Computed values

[B3LYP-D4/C-PCM with 12 explicit outer waters] aqueous-phase [Sr(C2H6O7P2)(H2O)5], square antiprismatic, singlet, ligand bound by 1 alcohol OH and 2 phosphoryl O, protonated at coordinated alcohol O and phosphoryl O ×2; ligand, in any protonation state: 1-hydroxyethane-1,1-diphosphonate: mean strontium–phosphoryl oxygen bond length = 2.602 Å, mean bond length from Sr to the ligand's alcohol OH = 2.687 Å, average Sr–OH₂ bond length = 2.668 Å, count of donated hydrogen bonds to outer-sphere water = 9, number of HOH···solute hydrogen bonds from the outer waters = 9